Simulation summary

crystal & space group & system & functional & remark & result \\
\hline
GeSi2N4 & P21/m, no. 11 & neutral vacant N site (Va(N)) (site 1 of 4), 28 atoms per supercell, pure elements as reference & PBEsol & - & defect formation energy 4.50 eV \\
trirutile-type Li2TiF6 & - & Fe substituting for Ti (Fe(Ti)), 1 in every 4 substituted & r²SCAN & doubtful & ΔE_sub 7.55 eV \\